DFT results

[LAK with a full core hole on r2SCAN geometries] InGaZnO4 with an amorphous structure, O atom (neighbours Ga at 1.86 Å (which has 4 O), Zn at 1.97 Å (3 O), In at 2.06 Å (5 O); 2.23 Å from the defect) at an O vacancy (charge 0; the missing O was bonded to 2 Ga and 1 Zn; nearest metals In at 2.1 Å, Zn at 2.1 Å, Ga at 2.2 Å, Ga at 2.9 Å and In at 3.2 Å), 1 eV broadening, energies calibrated against the measured ZnO peak (remark: not checked against measurements; a learned potential made the glass): peak absorption cross section at the oxygen K edge (1st peak out of 3) = 0.89 Mb, peak absorption cross section at the oxygen K edge (2nd peak out of 3) = 1.03 Mb, maximum cross-section of the 3rd of 3 peaks in the O K-edge absorption spectrum = 0.34 Mb